First-principles data

According to optB86b-vdW, NiAl4 (I4/mmm, no. 139) (remark: doubtful: it includes the strain energy of another functional's geometry) has a formation energy from the elements of -0.26 eV per atom. According to DFT-HSE06, FeCoNi2 (P-3m1, no. 164) (remark: doubtful: it includes the strain energy of another functional's geometry) has a formation energy from the elements of 0.04 eV per atom. At the DFT (LDA) level, Mn3FeB2C2 (Pm, no. 6) (remark: doubtful: it includes the strain energy of another functional's geometry) shows a formation energy from the elements of 0.05 eV per atom. At the BEEF-vdW level, NdAuSb2 (P4/nmm, no. 129) (remark: doubtful: it includes the strain energy of another functional's geometry) shows a formation energy from the elements of -0.65 eV per atom. At the MACE-MPA-0 (machine-learned potential) level, Cu4InSn2Bi (Pmm2) shows a formation energy from the elements of 0.02 eV per atom. According to DFT-r2SCAN, SrHg2InBi (C2/m, no. 12) has a formation energy from the elements of -0.40 eV per atom. At the DFT-HSE06 level, HfNb2Si2 (P4/mbm) (remark: doubtful: it includes the strain energy of another functional's geometry) shows a formation energy from the elements of -0.86 eV per atom. According to DFT-HSE06, Cs2AuH5 (I4mm, no. 107) has a formation energy from the elements of -0.16 eV per atom. According to DFT-r2SCAN, GeBi2Se4 (R-3m, no. 166) (remark: doubtful: it includes the strain energy of another functional's geometry) has a formation energy from the elements of -0.34 eV per atom. At the AM05 level, ordered PbSe0.25S0.75 (Cmmm, no. 65) shows a formation energy from the elements of -0.51 eV per atom. At the DFT-PBEsol level, Fe5Si (P-3m1, no. 164) shows a formation energy from the elements of -0.25 eV per atom. At the DFT-r2SCAN level, NiSbTe (P213) shows a formation energy from the elements of -0.20 eV per atom. According to DFT-r2SCAN, Ru3RhAl8 (Immm) has a formation energy from the elements of -0.76 eV per atom. At the DFT (LDA) level, a 2D sheet of ordered ZrSe1.5Te0.5 (Cc, no. 9) (layer number N = 1) (remark: doubtful: it includes the strain energy of another functional's geometry) shows a formation energy from the elements of -1.20 eV per atom. At the DFT-r2SCAN level, ordered Mg0.5Cd0.5S (Cm, no. 8) shows a formation energy from the elements of -1.23 eV per atom. At the DFT-PBEsol level, RuCuGa2 (P4/mmm) shows a formation energy from the elements of -0.23 eV per atom.